Simulation summary

BaAgInSe3 (space group P21/m)
functional: r2SCAN+rVV10
field gradient Vzz (In): -7.30 ×10²¹ V/m²
field gradient's asymmetry (In): 0.33
quadrupole coupling size (In): 136 MHz
highest NQR line (In): 22.5 MHz

BaGa₂O₆Te (space group No. 15)
functional: r²SCAN
field gradient Vzz (Ba): -7.51 ×10²¹ V/m²
field gradient's asymmetry (Ba): 0.84
quadrupole coupling size (Ba): 42.9 MHz
highest NQR line (Ba): 23.8 MHz
field gradient Vzz (Ga): 6.11 ×10²¹ V/m²
field gradient's asymmetry (Ga): 0.61

AsTe₃Y₃ (space group No. 176)
functional: r2SCAN+rVV10
field gradient Vzz (Te): -8.69 ×10²¹ V/m²
field gradient's asymmetry (Te): 0.33

Ir₂La₃Si₂ (space group No. 63)
functional: r²SCAN
field gradient Vzz (Si): -2.76 ×10²¹ V/m²
field gradient's asymmetry (Si): 0.24

Ba3Mg2Zn4 (space group C2/m)
functional: r²SCAN
field gradient Vzz (Mg): -0.97 ×10²¹ V/m²
field gradient's asymmetry (Mg): 0.02
quadrupole coupling size (Mg): 4.68 MHz
highest NQR line (Mg): 1.41 MHz

AgIn₃Sc₄ (space group No. 123)
functional: r²SCAN
field gradient Vzz (Ag): 5.91 ×10²¹ V/m²
field gradient's asymmetry (Ag): 0.00

Al₄InSe₇ (space group No. 31)
functional: r2SCAN+rVV10
field gradient Vzz (In): 1.95 ×10²¹ V/m²
field gradient's asymmetry (In): 0.07
quadrupole coupling size (In): 36.4 MHz
highest NQR line (In): 6.06 MHz

BaPt₄Zn₆ (space group No. 187)
functional: r²SCAN
field gradient Vzz (Ba): -3.41 ×10²¹ V/m²
field gradient's asymmetry (Ba): 0.00
quadrupole coupling size (Ba): 19.5 MHz
highest NQR line (Ba): 9.73 MHz

LiO₁₂P₃Zr₂ (space group No. 167)
functional: r²SCAN
field gradient Vzz (Li): 0.00 ×10²¹ V/m²
field gradient Vzz (Zr): -1.16 ×10²¹ V/m²
field gradient's asymmetry (Zr): 0.00
quadrupole coupling size (Zr): 4.94 MHz
highest NQR line (Zr): 1.48 MHz
field gradient Vzz (P): 0.67 ×10²¹ V/m²

Ba₅OSSb₂ (space group No. 123)
functional: r2SCAN+rVV10
field gradient Vzz (Sb): -0.23 ×10²¹ V/m²
field gradient's asymmetry (Sb): 0.00
quadrupole coupling size (Sb): 3.04 MHz
highest NQR line (Sb): 0.913 MHz
field gradient Vzz (O): 5.55 ×10²¹ V/m²
field gradient's asymmetry (O): 0.00

PtTe4Cl (space group C2/m)
functional: r2SCAN+rVV10
field gradient Vzz (Cl): -8.70 ×10²¹ V/m²
field gradient's asymmetry (Cl): 0.84
quadrupole coupling size (Cl): 17.2 MHz
highest NQR line (Cl): 9.54 MHz

Al₂BaCu (space group No. 63)
functional: r²SCAN
field gradient Vzz (Ba): 15.1 ×10²¹ V/m²
field gradient's asymmetry (Ba): 0.64
quadrupole coupling size (Ba): 86.0 MHz
highest NQR line (Ba): 45.9 MHz
field gradient Vzz (Cu): 2.08 ×10²¹ V/m²
field gradient's asymmetry (Cu): 0.90

Al₃MgRu₂ (space group No. 123)
functional: r²SCAN
field gradient Vzz (Mg): -0.79 ×10²¹ V/m²
field gradient's asymmetry (Mg): 0.00
quadrupole coupling size (Mg): 3.78 MHz
highest NQR line (Mg): 1.13 MHz
field gradient Vzz (Ru): 0.30 ×10²¹ V/m²
field gradient's asymmetry (Ru): 0.00

Ge₂In₃IrMg₃ (space group No. 189)
functional: r²SCAN
field gradient Vzz (Mg): -1.40 ×10²¹ V/m²
field gradient's asymmetry (Mg): 0.20
quadrupole coupling size (Mg): 6.73 MHz
highest NQR line (Mg): 2.00 MHz
field gradient Vzz (In): 8.19 ×10²¹ V/m²
field gradient's asymmetry (In): 0.73

As₆Pd₂₁Sr₂ (space group No. 225)
functional: r²SCAN
field gradient Vzz (Sr): 0.00 ×10²¹ V/m²
field gradient Vzz (As): 4.66 ×10²¹ V/m²
field gradient's asymmetry (As): 0.00
quadrupole coupling size (As): 35.0 MHz
highest NQR line (As): 17.5 MHz

OPPaTc (space group No. 129)
functional: r²SCAN
field gradient Vzz (O): -0.55 ×10²¹ V/m²
field gradient's asymmetry (O): 0.00
quadrupole coupling size (O): 0.340 MHz
highest NQR line (O): 0.102 MHz